First-principles data

r2SCAN+rVV10 gives R-3m Bi2GeTe4(0001)/Fd-3m carbon(111) a minimum interfacial distance of 2.50 Å. r2SCAN+rVV10 gives Pmmn Ag3Sn(100) on C2/m BaBiO3(001) (remark: this method failed a lab check: work of separation) a work per unit area to separate the interface into two free surfaces of 0.762 J/m². r2SCAN+rVV10 with HSE06 band edges gives a Fm-3m lanthanum phosphide (100)/F-43m indium phosphide (100) heterostructure a VBM of LaP relative to InP of 0.243 eV and a CBM of LaP relative to InP of -1.06 eV. r2SCAN predicts that Pb3Zr on amorphous Al2O3 (remark: a learned potential made the glass; this method failed a lab check: effective work function on HfO₂) has a WF_eff of 3.91 eV. r2SCAN+rVV10 gives P6422 TaSi2(10-10) on R3m Ga3PO7(11-20) a minimum interfacial distance of 1.75 Å. r2SCAN+rVV10 gives Im-3m V(110) on P-6m2 InSe(0001), fit 2 a minimum interfacial distance of 2.40 Å and an interfacial dipole of -0.0306 eV. r2SCAN+rVV10 gives P2_1/c Ba3P14(011)/Pnma calcium orthogermanate (100) a work per unit area to separate the interface into two free surfaces of 0.462 J/m², a minimum interfacial distance of 2.66 Å and an interfacial dipole of 0.895 eV. r2SCAN+rVV10 with HSE06 band edges gives Fm-3m CaS(100) on P31c Ge3N4(10-10), fit 2 a VBM of CaS relative to Ge3N4 of 0.284 eV and a CBM of CaS relative to Ge3N4 of -0.143 eV. r2SCAN+rVV10 predicts that Fm-3m Pt(100) on I4/mmm K2MgH4(001) (remark: this method failed a lab check: work of separation) has a work per unit area to separate the interface into two free surfaces of 1.42 J/m². r2SCAN+rVV10 with HSE06 band edges predicts that Fm-3m Pb(110) on P63/mmc Al5C3N(0001) (remark: this method failed a lab check: a barrier's change between two metals on one substrate) has an electron Schottky barrier of 0.914 eV and a hole Schottky barrier of 1.39 eV. r2SCAN+rVV10 predicts that Im-3m vanadium(100)/Cmcm indium(I) bromide (010) has a minimum interfacial distance of 2.45 Å and an interfacial dipole of 0.00219 eV. r2SCAN+rVV10 with HSE06 band edges predicts that a Fm-3m lead sulfide (100)/I-42m Cu2CdSiTe4(001) heterostructure has a VBM of PbS relative to Cu2CdSiTe4 of -0.368 eV and a CBM of PbS relative to Cu2CdSiTe4 of -1.06 eV.